Hg2SeS [P-4m2] was studied in DFT (r2SCAN) (remark: doubtful: it includes the strain energy of another functional's geometry), where its energy of mixing ΔE_mix (reference states: HgS and HgSe, both in space group F-43m) equals 4.791 meV atom⁻¹.